Computed values

With r2SCAN, we obtain for neutral yttrium on the radium site in Ra2YOsO6 [#139] (supercell of 40 atoms) (remark: not the ground state) a mean outward displacement of first-shell atoms from the defect site of -0.150 Å and a maximum displacement of a host atom from its unrelaxed position of 0.152 Å.

Calculations on a neutral Ca vacancy in BaCaCu2Si2 [P-3m1] (24-atom cell) with PBEsol yield a mean outward displacement of first-shell atoms from the defect site of -0.011 Å and a maximum displacement of a host atom from its unrelaxed position of 0.040 Å.

With r2SCAN, we obtain for neutral niobium on the zirconium site (next to 6 N) in Zr4NbCN4 [#166] (supercell of 30 atoms) a mean outward displacement of first-shell atoms from the defect site of 0.048 Å and a maximum displacement of a host atom from its unrelaxed position of 0.206 Å.

With r2SCAN, we obtain for a neutral vacancy on the yttrium sublattice (site 2 of 2) in Y2Au2Sn [#136] (supercell of 40 atoms) (remark: doubtful: a label or description may not fit the structure that was computed) a mean outward displacement of first-shell atoms from the defect site of 0.002 Å and a maximum displacement of a host atom from its unrelaxed position of 0.417 Å.

With r2SCAN, we obtain for neutral tantalum on the gallium site in TaRhCuGa [#216] (supercell of 32 atoms) a mean outward displacement of first-shell atoms from the defect site of 0.043 Å and a maximum displacement of a host atom from its unrelaxed position of 0.426 Å.

With r2SCAN, we obtain for a neutral vacancy on the germanium sublattice in Cs2GeAs2 [#72] (supercell of 30 atoms) a mean outward displacement of first-shell atoms from the defect site of 0.083 Å and a maximum displacement of a host atom from its unrelaxed position of 0.133 Å.

Calculations on a neutral vacancy on the hydrogen sublattice (site 3 of 3) in NaBH3 [#2] (supercell of 60 atoms) with HSE06 yield a mean outward displacement of first-shell atoms from the defect site of 0.156 Å and a maximum displacement of a host atom from its unrelaxed position of 0.156 Å.

Calculations on a neutral Sn vacancy in In5Sn2Bi4 [P2/m] (33-atom cell) with PBEsol yield a mean outward displacement of first-shell atoms from the defect site of -0.177 Å and a maximum displacement of a host atom from its unrelaxed position of 0.403 Å.

With HSE06, we obtain for a neutral vacancy on the vanadium sublattice in SrAlVO5 [#15] (supercell of 32 atoms) a mean outward displacement of first-shell atoms from the defect site of 0.577 Å and a maximum displacement of a host atom from its unrelaxed position of 1.068 Å.

With r2SCAN, we obtain for a neutral vacancy on the sulfur sublattice in Pb6S2Se3Te [#2] (supercell of 36 atoms) a mean outward displacement of first-shell atoms from the defect site of -0.081 Å and a maximum displacement of a host atom from its unrelaxed position of 0.429 Å.

With r2SCAN, we obtain for neutral phosphorus on the arsenic site (next to 3 Ga and 1 In) in InGa2PAs2 [#8] (supercell of 36 atoms) a mean outward displacement of first-shell atoms from the defect site of -0.062 Å and a maximum displacement of a host atom from its unrelaxed position of 0.066 Å.

Calculations on a neutral vacancy on the strontium sublattice in Sr2Pt3PdAl4 [#115] (supercell of 30 atoms) with r2SCAN yield a mean outward displacement of first-shell atoms from the defect site of -0.037 Å and a maximum displacement of a host atom from its unrelaxed position of 0.113 Å.

With PBEsol, we obtain for a neutral Ir-on-Co antisite (site 3 of 5) in IrCo14Pt [P4/mmm] (32-atom cell) a mean outward displacement of first-shell atoms from the defect site of 0.034 Å and a maximum displacement of a host atom from its unrelaxed position of 0.058 Å.

Calculations on a neutral vacancy on the nitrogen sublattice (next to 6 Zr) in Zr3TaN4 [#166] (supercell of 32 atoms) with r2SCAN yield a mean outward displacement of first-shell atoms from the defect site of 0.040 Å and a maximum displacement of a host atom from its unrelaxed position of 0.099 Å.

With r2SCAN, we obtain for a neutral vacancy on the manganese sublattice in TaMnCo2 [#225] (supercell of 32 atoms) a mean outward displacement of first-shell atoms from the defect site of 0.020 Å and a maximum displacement of a host atom from its unrelaxed position of 0.048 Å.

With PBEsol, we obtain for a neutral Cu vacancy in Co3CuN [Pm-3m] (35-atom cell) a mean outward displacement of first-shell atoms from the defect site of 0.009 Å and a maximum displacement of a host atom from its unrelaxed position of 0.013 Å.

With r2SCAN, we obtain for a neutral vacancy on the barium sublattice in Ba2Au4GaGe3 [#115] (supercell of 30 atoms) a mean outward displacement of first-shell atoms from the defect site of -0.053 Å and a maximum displacement of a host atom from its unrelaxed position of 0.132 Å.

With r2SCAN, we obtain for neutral tantalum on the tungsten site (8-fold site) in TaW2Mo [#99] (supercell of 32 atoms) a mean outward displacement of first-shell atoms from the defect site of 0.019 Å and a maximum displacement of a host atom from its unrelaxed position of 0.019 Å.

Calculations on a neutral vacancy on the palladium sublattice (site 1 of 4) in Ca3Pd8Au [#8] (supercell of 36 atoms) with r2SCAN yield a mean outward displacement of first-shell atoms from the defect site of -0.075 Å and a maximum displacement of a host atom from its unrelaxed position of 0.101 Å.

Calculations on neutral sodium on the yttrium site (site 2 of 2) in NaYO2 (sodium yttrium oxide) [#15] (supercell of 32 atoms) with PBEsol yield a mean outward displacement of first-shell atoms from the defect site of 0.138 Å and a maximum displacement of a host atom from its unrelaxed position of 0.172 Å.

With r2SCAN, we obtain for a neutral Cu vacancy in MgCu2Zn4 [I4/mmm] (28-atom cell) a mean outward displacement of first-shell atoms from the defect site of -0.028 Å and a maximum displacement of a host atom from its unrelaxed position of 0.078 Å.

With r2SCAN, we obtain for a neutral vacancy on the titanium sublattice in TiIrGe [#190] (supercell of 36 atoms) a mean outward displacement of first-shell atoms from the defect site of -0.026 Å and a maximum displacement of a host atom from its unrelaxed position of 0.188 Å.

Calculations on a neutral vacancy on the oxygen sublattice (site 1 of 4) in Mn3TeO8 [#3] (supercell of 24 atoms) with r2SCAN yield a mean outward displacement of first-shell atoms from the defect site of 0.107 Å and a maximum displacement of a host atom from its unrelaxed position of 0.178 Å.

With r2SCAN, we obtain for a neutral Zn-on-Si antisite in Ni9ZnSi2 [P4/mmm] (48-atom cell) a mean outward displacement of first-shell atoms from the defect site of 0.037 Å and a maximum displacement of a host atom from its unrelaxed position of 0.043 Å.

Calculations on a neutral vacancy on the niobium sublattice (site 2 of 3) in Nb3WVC5 [#160] (supercell of 40 atoms) with r2SCAN yield a mean outward displacement of first-shell atoms from the defect site of 0.040 Å and a maximum displacement of a host atom from its unrelaxed position of 0.177 Å.

With PBEsol, we obtain for a neutral Mg vacancy in MgAg2Ga5 [Pbam] (32-atom cell) a mean outward displacement of first-shell atoms from the defect site of -0.220 Å and a maximum displacement of a host atom from its unrelaxed position of 0.800 Å.

With r2SCAN, we obtain for a neutral vacancy on the calcium sublattice in CaNiSi3 [#107] (supercell of 25 atoms) a mean outward displacement of first-shell atoms from the defect site of -0.042 Å and a maximum displacement of a host atom from its unrelaxed position of 0.100 Å.

With r2SCAN, we obtain for a neutral Pt vacancy (site 2 of 3) in Pt5AgZn6 [Cmmm] (36-atom cell) a mean outward displacement of first-shell atoms from the defect site of -0.056 Å and a maximum displacement of a host atom from its unrelaxed position of 0.082 Å.

With r2SCAN, we obtain for a neutral As-on-Cr antisite in CrAsTe [P213] (24-atom cell) a mean outward displacement of first-shell atoms from the defect site of 0.111 Å and a maximum displacement of a host atom from its unrelaxed position of 0.123 Å.

With r2SCAN, we obtain for a neutral Se vacancy in PbSnSSe [P2/m] (32-atom cell) a mean outward displacement of first-shell atoms from the defect site of -0.174 Å and a maximum displacement of a host atom from its unrelaxed position of 0.455 Å.

Calculations on a neutral vacancy on the sulfur sublattice (site 1 of 2) in BaLaMn2S5 [#123] (supercell of 36 atoms) with r2SCAN (remark: not the ground state) yield a mean outward displacement of first-shell atoms from the defect site of 0.290 Å and a maximum displacement of a host atom from its unrelaxed position of 0.290 Å.

With r2SCAN+rVV10, we obtain for neutral tellurium on the selenium site (site 6 of 6) in ordered W0.25Mo0.75Se1.5Te0.5 [#8] (supercell of 24 atoms) a mean outward displacement of first-shell atoms from the defect site of 0.052 Å and a maximum displacement of a host atom from its unrelaxed position of 0.057 Å.